Calculated properties

| Compound | System | Functional | Remark | Result |
|---|---|---|---|---|
| clean Mo(110) surface | reaction MoCl5 → MoCl4* + Cl* at a full inhibitor layer of butyltrihydroxysilane (bound by Si(nBu)(OH)3 → SiC4H11O3* + ½ H2; 5.2 per nm²), less one molecule per cell,, 10 Pa gas pressure, 1.54 nm² cell | transition-state theory on optB88-vdW//r2SCAN+rVV10 | not checked against measurements; each molecule is taken to wait as the bound ion; from a constrained structure, not a true saddle; the adsorbed precursor is ionized, so this holds only at about one per cell; the product can fall back, so it assumes a further step that takes 1 s; the reference layer relaxed to a lower form; the top is only an upper limit; the top may be a constrained point on the way into the layer; with estimated vibrations | log10 of the net rate per site in s⁻¹, ignoring competing reactions (250 °C) -6.2; log10 of the net rate per site in s⁻¹, ignoring competing reactions (400 °C) -6.0; log10 of the net rate per site in s⁻¹, ignoring competing reactions (550 °C) -7.4 |
| clean TiN(100) | Mo(CO)6 adsorbed on a full inhibitor layer of HCOOH (bound by HCOOH → CHO2* + ½ H2; 5.6 per nm²), less one molecule per cell,, 10 Pa gas pressure, 1.78 nm² cell | transition-state theory on r2SCAN+rVV10 | not checked against measurements; its electronic state is in doubt; with estimated vibrations | log10 of the equilibrium fractional coverage by the intact molecule, ignoring reactions (250 °C) -5.7 |
| clean W(110) surface | reaction [C4H9S]* + Mo(PhEt)2 → [C4H9S]Mo(PhEt)* + PhEt (Mo(PhEt)2 = bis(ethylbenzene)molybdenum) at a full inhibitor layer of butanethiol (bound by BuSH → C4H9S* + ½ H2; 6.1 per nm²), 10 Pa gas pressure, 1.48 nm² cell | transition-state theory on rev-vdW-DF2//r2SCAN+rVV10 | not checked against measurements; from a constrained structure, not a true saddle; its electronic state is in doubt; with estimated vibrations | log10 of the rate constant of the reaction from the adsorbed state in s⁻¹ (250 °C) -82.6 |
| OH-terminated amorphous SiO2 (4.1 OH nm⁻²) | reaction O-[C3H9Si]* + Y(MeCp)3 → O-Y(MeCp)2* + [C3H9Si]MeCp (Y(MeCp)3 = tris(methylcyclopentadienyl)yttrium) at a full inhibitor layer of (dimethylamino)trimethylsilane (bound by SiMe3(NMe2) + H* → SiC3H9* + C2H7N; 2.8 per nm²), simulation cell cross-section 1.45 nm² | r2SCAN+rVV10 | not checked against measurements; a higher saddle may lie on the way; one patch of a glass that a learned potential made; the slab has a lower form | transition-state energy (relative to the separated reactants) 2.88 eV; activation barrier (from the adsorbed state) 3.64 eV |
| amorphous Si3N4 with 4.3 NH2 and 4.3 NH per nm², carrying the product of N-H* + Ru(acac)3 → N-Ru(acac)2* + Hacac | H2 adsorbed, 2.33 nm² cell | optB88-vdW//r2SCAN+rVV10 | not checked against measurements; one patch of a glass that a learned potential made; the slab has a lower form | molecular adsorption energy (negative if bound) -0.11 eV |
| hydroxylated monoclinic HfO2(-111), with 2.3 terminal OH and 2.3 bridging OH per nm² | reaction O-[C3H9Si]* + Hf(NMe2)4 → O-Hf(NMe2)3* + [C3H9Si]NMe2 (Hf(NMe2)4 = tetrakis(dimethylamido)hafnium) at a full inhibitor layer of (dimethylamino)trimethylsilane (bound by SiMe3(NMe2) + H* → SiC3H9* + C2H7N; 3.1 per nm²), 1.31 nm² cell, gas at 10 Pa | transition-state theory on ωB97M-V//r2SCAN+rVV10 | not checked against measurements; from a constrained structure, not a true saddle; with estimated vibrations | Arrhenius activation energy of the reaction from the adsorbed state (250 °C) 3.20 eV; log10 of the rate constant of the reaction from the adsorbed state in s⁻¹ (250 °C) -24.4; log10 of the reaction probability per collision (250 °C) -37.2 |
| clean Cu(111) surface | dicarbonyl(cyclopentadienyl)(ethyl)ruthenium adsorbed on a full inhibitor layer of aniline (bound by aniline → C6H6N* + ½ H2; 5.4 per nm²), simulation cell cross-section 1.48 nm² | transition-state theory on optB88-vdW//r2SCAN+rVV10 | not checked against measurements; with estimated vibrations | log10 of the rate constant of molecular desorption in s⁻¹ (150 °C) 11.8; log10 of the rate constant of molecular desorption in s⁻¹ (250 °C) 13.0 |
| OH-covered Cu2O(100) (5.6 bridging OH per nm²), a model for native Cu oxide | reaction C2H5O* + H2O → EtOH + OH* at a full inhibitor layer of ethanol (bound by EtOH + OH* → C2H5O* + H2O; 5.6 per nm²), 10 Pa gas pressure, 1.43 nm² cell | transition-state theory on HSE06-D3(BJ)//r2SCAN+rVV10 | r2SCAN+rVV10 missed its lab check on layers' densities and losses | Arrhenius activation energy of the reaction from the adsorbed state (250 °C) 0.76 eV; log10 of the rate constant of the reaction from the adsorbed state in s⁻¹ (250 °C) 4.6; log10 of the reverse rate constant in s⁻¹ (250 °C) 9.5; log10 of the reaction probability per collision (250 °C) -10.8 |
| clean Ru(10-10) surface | HfCl4 adsorbed on a full inhibitor layer of (dimethylamino)trimethylsilane (bound by SiMe3(NMe2) → SiC5H14N* + ½ H2; 2.2 per nm²), less one molecule per cell,, simulation cell cross-section 0.92 nm² | rev-vdW-DF2//r2SCAN+rVV10 | not checked against measurements; its electronic state is in doubt; r2SCAN+rVV10's magnetism here may be an artefact | molecular adsorption energy (negative if bound) -3.23 eV |
| bare noncrystalline Al2O3 | reaction Hf(OtBu)4 → Hf(OtBu)3* + OtBu* (Hf(OtBu)4 = tetrakis(tert-butoxo)hafnium), 10 Pa gas pressure, 1.11 nm² cell | transition-state theory on r2SCAN+rVV10 | this method missed its lab check on sticking probabilities; an upper limit; crowded by its periodic images; no saddle was found; one patch of a glass that a learned potential made | log10 of the net rate per site in s⁻¹, ignoring competing reactions (150 °C) 4.1; log10 of the net rate per site in s⁻¹, ignoring competing reactions (250 °C) 4.0; log10 of the net rate per site in s⁻¹, ignoring competing reactions (350 °C) 4.0; log10 of the net rate per site in s⁻¹, ignoring competing reactions (450 °C) 4.0 |
| H/Ge(100)-(2×1) at one H per dimer atom | reaction HfCl4 → HfCl3* + Cl*, 10 Pa gas pressure, 1.28 nm² cell | transition-state theory on r2SCAN+rVV10 | this method missed its lab check on sticking probabilities; with estimated vibrations | log10 of the prefactor of the reaction from the adsorbed state in s⁻¹ (250 °C) 12.2; log10 of the rate constant of the reaction from the adsorbed state in s⁻¹ (250 °C) -4.5 |
| clean Co(0001) surface | reaction C4H10O3P* + H2O → BuPO3H2 + OH* at a full inhibitor layer of butylphosphonic acid (bound by BuPO3H2 → PC4H10O3* + ½ H2; 5.4 per nm²), 10 Pa gas pressure, 1.47 nm² cell | transition-state theory on rev-vdW-DF2//r2SCAN+rVV10 | r2SCAN+rVV10 missed its lab check on layers' densities and losses; a lower path may exist; a structure isn't fully relaxed; the loss may only thin the layer | log10 of the net rate per site in s⁻¹, ignoring competing reactions (150 °C) -10.5; log10 of the net rate per site in s⁻¹, ignoring competing reactions (250 °C) -8.5; log10 of the net rate per site in s⁻¹, ignoring competing reactions (350 °C) -7.0; log10 of the net rate per site in s⁻¹, ignoring competing reactions (450 °C) -6.0 |
| clean Pt(111) surface | reaction Ru(EtCp)(dmpd) → C14H19Ru* + H* (by C-H scission; Ru(EtCp)(dmpd) = (2,4-dimethylpentadienyl)(ethylcyclopentadienyl)ruthenium), 10 Pa gas pressure, 1.07 nm² cell | transition-state theory on rev-vdW-DF2//r2SCAN+rVV10 | this method missed its lab check on sticking probabilities; a higher saddle may lie on the way; crowded by its periodic images; its electronic state is in doubt; the adsorbed molecule has a nearly broken bond | Arrhenius activation energy of the reaction from the adsorbed state (250 °C) 0.80 eV; log10 of the rate constant of the reaction from the adsorbed state in s⁻¹ (250 °C) 6.1 |
| clean NiAl(110) | reaction C4H9S* → C4H9* + S* at a full inhibitor layer of butanethiol (bound by BuSH → C4H9S* + ½ H2; 6.5 per nm²), simulation cell cross-section 0.92 nm² | transition-state theory on r2SCAN+rVV10 | this method missed its lab check on layers' densities and losses; the product can fall back, so it assumes a further step that takes 1 s; the products may lie far above their lowest places; with estimated vibrations | log10 of the net rate per site in s⁻¹, ignoring competing reactions (150 °C) -7.9; log10 of the net rate per site in s⁻¹, ignoring competing reactions (250 °C) -6.4; log10 of the net rate per site in s⁻¹, ignoring competing reactions (350 °C) -5.4; log10 of the net rate per site in s⁻¹, ignoring competing reactions (450 °C) -4.7 |